Calculated properties

1. CaF2 [Fm-3m], -1.2% biaxial strain in the (001) plane: DFT-PBEsol εs 7.6 [lab value: unstrained CaF2 (fluorite, Fm-3m): static permittivity 6.79 (radio frequency)]